r2SCAN+U+rVV10 gives orthorhombic U6FePbO16 [Immm, no. 71] a volume of 13 Å³ per atom.